First-principles data

B3LYP-D4/C-PCM gives the intermediate in the aqueous oxidation of the Si-H bond of Si(GeH3)3-H (a cluster model of SiGe) by HO2⁻ (3 further explicit waters, etchant at 1 mol/L, multistep oxidation; at this point: adduct) a length of the Si–H bond to the leaving group of 1.492 Å, an interatomic distance between Si and O in the new bond of 1.881 Å and an angle between the newly bound group and the leaving group at the reaction center of 91 °.